Calculated properties

Crystal; System; Method; Remark; Result
clean ruthenium (0001) surface; "bis(ethylcyclopentadienyl)ruthenium adsorbed on a full inhibitor layer of butanoic acid (bound by nPrCOOH → C4H7O2* + ½ H2; 6.3 per nm²), in-plane cell area 1.57 nm², pressure of the gas 10 Pa"; transition-state theory on optB88-vdW//r2SCAN+rVV10; "not checked against measurements; with estimated vibrations"; log10 θ_mol,eq (fractional, non-reactive) at 250 °C -8.1
a-Si3N4 slab terminated by NH2 (4.3 nm⁻²) and NH (4.3 nm⁻²); "tetrakis(tert-butoxo)hafnium adsorbed on a full inhibitor layer of butanal (bound by butanal → C4H8O*; 0.9 per nm²), in-plane cell area 1.16 nm², pressure of the gas 10 Pa"; transition-state theory on HSE06-D3(BJ)//r2SCAN+rVV10; "not checked against measurements; crowded by its periodic images; one patch of a glass that a learned potential made; the slab has a lower form; with estimated vibrations"; log10 θ_mol,eq (fractional, non-reactive) at 250 °C -3.2
OH-terminated amorphous Al2O3 (7.2 OH nm⁻²); "WF6 adsorbed on a full inhibitor layer of acetic acid (bound by AcOH + OH* → C2H3O2* + H2O; 5.4 per nm²), less one molecule per cell,, in-plane cell area 1.11 nm², pressure of the gas 10 Pa"; transition-state theory on HSE06-D3(BJ)//r2SCAN+rVV10; "not checked against measurements; one patch of a glass that a learned potential made; the reference layer relaxed to a lower form; the slab has a lower form; with estimated vibrations"; log10 θ_mol,eq (fractional, non-reactive) at 400 °C -8.1
clean molybdenum (110) surface; "HfCl4 adsorbed on a full inhibitor layer of butanethiol (bound by BuSH → C4H9S* + ½ H2; 5.9 per nm²), in-plane cell area 1.54 nm², pressure of the gas 10 Pa"; transition-state theory on r2SCAN+rVV10; "not checked against measurements; with estimated vibrations"; log10 θ_mol,eq (fractional, non-reactive) at 250 °C -10.1
Si(100)-(2×1):H with one H per dimer atom; pyridine adsorbed, in-plane cell area 1.18 nm², pressure of the gas 10 Pa; transition-state theory on r2SCAN+rVV10; not checked against measurements; log10 θ_mol,eq (fractional, non-reactive) at 250 °C -9.5
clean copper (111) surface; "HfI4 adsorbed on a full inhibitor layer of butanethiol (bound by BuSH → C4H9S* + ½ H2; 6.1 per nm²), in-plane cell area 1.48 nm², pressure of the gas 10 Pa"; transition-state theory on optB88-vdW//r2SCAN+rVV10; "not checked against measurements; with estimated vibrations"; log10 θ_mol,eq (fractional, non-reactive) at 250 °C -9.4
amorphous SiO2 with 4.1 OH per nm²; "tricarbonyl(cycloheptatriene)molybdenum adsorbed on a full inhibitor layer of bis(dimethylamino)dimethylsilane (bound by SiMe2(NMe2)2 + H* → SiC4H12N* + C2H7N; 2.1 per nm²), less one molecule per cell,, 1.45 nm² cell, gas at 10 Pa"; transition-state theory on HSE06-D3(BJ)//r2SCAN+rVV10; "not checked against measurements; one patch of a glass that a learned potential made; the reference layer relaxed to a lower form; the slab has a lower form; with estimated vibrations"; log10 θ_mol,eq (fractional, non-reactive) at 250 °C -6.6
clean TiN (100) facet; "tricarbonyl(1,3-cyclohexadiene)ruthenium adsorbed on a full inhibitor layer of pyridine (bound by pyridine → C5H4N* + ½ H2; 4.5 per nm²), less one molecule per cell,, in-plane cell area 1.78 nm², pressure of the gas 10 Pa"; transition-state theory on optB88-vdW//r2SCAN+rVV10; "not checked against measurements; with estimated vibrations"; log10 θ_mol,eq (fractional, non-reactive) at 250 °C -8.5
m-ZrO2(-111) hydroxylated with 4.5 bridging OH nm⁻²; "bis(ethylcyclopentadienyl)ruthenium adsorbed on a full inhibitor layer of butanethiol (bound by BuSH + OH* → C4H9S* + H2O; 3.0 per nm²), less one molecule per cell,, in-plane cell area 1.33 nm², pressure of the gas 10 Pa"; transition-state theory on r2SCAN+rVV10; "not checked against measurements; with estimated vibrations"; log10 θ_mol,eq (fractional, non-reactive) at 250 °C -4.9
OH-terminated amorphous Ta2O5 (4.7 OH nm⁻²); "tricarbonyl(trimethylenemethane)ruthenium adsorbed on a full inhibitor layer of acetic acid (bound by AcOH + OH* → C2H3O2* + H2O; 3.9 per nm²), less one molecule per cell,, in-plane cell area 1.27 nm², pressure of the gas 10 Pa"; transition-state theory on optB88-vdW//r2SCAN+rVV10; "not checked against measurements; one patch of a glass that a learned potential made; the slab has a lower form; with estimated vibrations"; log10 θ_mol,eq (fractional, non-reactive) at 250 °C -1.2
clean tungsten (110) surface; acetylacetone (enol) adsorbed, in-plane cell area 1.13 nm², pressure of the gas 10 Pa; transition-state theory on r2SCAN+rVV10; -; log10 θ_mol,eq (fractional, non-reactive) at 250 °C 0.0
OH-terminated amorphous TiO2 (4.1 OH nm⁻²); "MoO2Cl2 adsorbed on a full inhibitor layer of trimethoxy(propyl)silane (bound by Si(nPr)(OMe)3 + H* → SiC5H13O2* + CH4O; 2.0 per nm²), in-plane cell area 1.46 nm², pressure of the gas 10 Pa"; transition-state theory on r2SCAN+rVV10; "not checked against measurements; one patch of a glass that a learned potential made; with estimated vibrations"; log10 θ_mol,eq (fractional, non-reactive) at 400 °C -3.8
Cu2O(100) with 5.6 bridging OH per nm² (a model of copper's native oxide); tetraisopropoxohafnium adsorbed, 1.43 nm² cell, gas at 10 Pa; transition-state theory on r2SCAN+rVV10; "not checked against measurements; crowded by its periodic images; includes a rearrangement of the surface"; log10 θ_mol,eq (fractional, non-reactive) at 250 °C -0.6
OH-terminated amorphous HfO2 (6.7 OH nm⁻²); "tetrakis(dimethylamido)hafnium adsorbed on a full inhibitor layer of 3-hexyne (bound by hexyne + H* → C6H11*; 2.5 per nm²), less one molecule per cell,, in-plane cell area 1.19 nm², pressure of the gas 10 Pa"; transition-state theory on r2SCAN+rVV10; "not checked against measurements; one patch of a glass that a learned potential made; with estimated vibrations"; log10 θ_mol,eq (fractional, non-reactive) at 250 °C -6.2